DFT results

compound & space group & case & method & remark & result & observed \\
\hline
GeNiPt$_{3}$Si$_{3}$ & Pm & +2% strain along [100], no Poisson relaxation & RPBE & - & density of states N(E) averaged over approximately E$_{F}$ ± 0.2 eV 0.280 states/eV per atom & - \\
B$_{2}$Ga$_{2}$W & Imm2 & - & PBEsol & doubtful & density of states N(E) averaged over approximately E$_{F}$ ± 0.2 eV 0.044 states/eV per atom & - \\
B2 NiTi & - & - & PBE & - & density of states N(E) averaged over approximately E$_{F}$ ± 0.2 eV 1.412 states/eV per atom; average band velocity magnitude at E$_{F}$ 3.344 10⁵ m/s & - \\
HfS$_{3}$SeV & - & 2D sheet & PBEsol & - & density of states N(E) averaged over approximately E$_{F}$ ± 0.2 eV 0.407 states/eV per atom; degree of spin polarisation around E$_{F}$ 80.91 %; highest spin magnetic moment among all atomic sites 1.258 μB & - \\
Ta2S5 & P2/m & at 3 GPa & PBEsol & - & density of states N(E) averaged over approximately E$_{F}$ ± 0.2 eV 0.538 states/eV per atom & - \\
MoReTe$_{4}$ & - & 2D sheet & revPBE & - & density of states N(E) averaged over approximately E$_{F}$ ± 0.2 eV 0.366 states/eV per atom & - \\
C$_{2}$Ge$_{2}$PbSi$_{3}$ & P3m1 & - & PBE & - & density of states N(E) averaged over approximately E$_{F}$ ± 0.2 eV 0.175 states/eV per atom & - \\
PbS$_{3}$V & Pm$\bar{3}$m & - & r2SCAN & - & density of states N(E) averaged over approximately E$_{F}$ ± 0.2 eV 0.592 states/eV per atom & - \\
Ga & Cmce & - & PW91 & - & density of states N(E) averaged over approximately E$_{F}$ ± 0.2 eV 0.205 states/eV per atom & - \\
MoSe$_{4}$Ta & P$\bar{6}$m2 & - & LDA & - & density of states N(E) averaged over approximately E$_{F}$ ± 0.2 eV 0.442 states/eV per atom & - \\
CoMnNiPt & Pmmm & +3% biaxial strain parallel to (001) & PBE & - & density of states N(E) averaged over approximately E$_{F}$ ± 0.2 eV 1.247 states/eV per atom; average band velocity magnitude at E$_{F}$ 2.603 10⁵ m/s; degree of spin polarisation around E$_{F}$ -2.23 %; highest spin magnetic moment among all atomic sites 3.140 μB & - \\
CoMnPd$_{6}$ & P4/mmm & - & LDA & - & density of states N(E) averaged over approximately E$_{F}$ ± 0.2 eV 1.314 states/eV per atom; degree of spin polarisation around E$_{F}$ -46.78 %; highest spin magnetic moment among all atomic sites 3.807 μB & - \\
Si$_{2}$TiV & Pmmm & - & PBE & - & density of states N(E) averaged over approximately E$_{F}$ ± 0.2 eV 0.728 states/eV per atom; average band velocity magnitude at E$_{F}$ 3.711 10⁵ m/s & - \\
Mn3NiN & P4/mmm & +1% uniaxial strain along [110] & PBEsol & - & density of states N(E) averaged over approximately E$_{F}$ ± 0.2 eV 0.936 states/eV per atom; degree of spin polarisation around E$_{F}$ 49.76 %; highest spin magnetic moment among all atomic sites 2.738 μB; strain energy 0.962 meV/atom & - \\
CoFeNi & Imm2 & lattice fixed to that of FeCoPt & WC & - & density of states N(E) averaged over approximately E$_{F}$ ± 0.2 eV 1.376 states/eV per atom; average band velocity magnitude at E$_{F}$ 2.156 10⁵ m/s; degree of spin polarisation around E$_{F}$ -75.00 %; highest spin magnetic moment among all atomic sites 2.766 μB & - \\
Si7C & P-43m & +1.8% shear strain between [110] and [001] & PBE & - & density of states N(E) averaged over approximately E$_{F}$ ± 0.2 eV 0.051 states/eV per atom & - \\
CuNiS$_{2}$Se$_{2}$ & P2/m & +0.5% axial strain in the [001] direction & PBEsol & - & density of states N(E) averaged over approximately E$_{F}$ ± 0.2 eV 0.543 states/eV per atom; strain energy 0.080 meV/atom; axial stress under uniaxial loading (tensile positive) 0.357 GPa & - \\
ordered HgS$_{0.5}$Te$_{0.5}$ & R$\bar{3}$m & - & PBE & - & density of states N(E) averaged over approximately E$_{F}$ ± 0.2 eV 0.522 states/eV per atom; average band velocity magnitude at E$_{F}$ 5.897 10⁵ m/s & - \\
LaRhSi$_{3}$ & I4mm & lattice fixed to that of LaRhGe$_{3}$ & PBEsol & - & density of states N(E) averaged over approximately E$_{F}$ ± 0.2 eV 0.367 states/eV per atom; direction-averaged ω$_{p}$ 3.866 eV; basal-plane Drude plasma energy ħω_p 3.950 eV; free-carrier plasma energy in the c direction 3.692 eV; ρ$_{0λ}$ averaged over transport directions 18.59 10⁻¹⁶ Ω m²; basal-plane ρλ 18.26 10⁻¹⁶ Ω m² & - \\
IrSi$_{2}$ & Fm$\bar{3}$m & +2.4% axial strain in the [001] direction & optB88-vdW & - & density of states N(E) averaged over approximately E$_{F}$ ± 0.2 eV 0.375 states/eV per atom; average band velocity magnitude at E$_{F}$ 7.371 10⁵ m/s; strain energy 0.880 meV/atom; axial stress under uniaxial loading (tensile positive) 0.843 GPa & - \\
PtFe & Pm-3m & on the lattice of NiFe & LDA & - & density of states N(E) averaged over approximately E$_{F}$ ± 0.2 eV 1.385 states/eV per atom; average band velocity magnitude at E$_{F}$ 3.969 10⁵ m/s; degree of spin polarisation around E$_{F}$ -33.41 %; highest spin magnetic moment among all atomic sites 1.857 μB & unstrained PtFe (CuAuI type, P4/mmm): ordered moment 2.8 μB (for Fe, 300 K, atomically ordered) \\
HfO$_{4}$W & Cmmm & - & WC & - & density of states N(E) averaged over approximately E$_{F}$ ± 0.2 eV 0.751 states/eV per atom & - \\
Al$_{2}$CuO$_{4}$Tl & P$\bar{6}$m2 & - & PBE & - & density of states N(E) averaged over approximately E$_{F}$ ± 0.2 eV 0.162 states/eV per atom; degree of spin polarisation around E$_{F}$ -43.31 %; highest spin magnetic moment among all atomic sites 0.144 μB & - \\
Fe$_{5}$W$_{3}$ & Im$\bar{3}$m & - & BLYP & - & density of states N(E) averaged over approximately E$_{F}$ ± 0.2 eV 1.022 states/eV per atom; degree of spin polarisation around E$_{F}$ 38.83 %; highest spin magnetic moment among all atomic sites 2.450 μB & - \\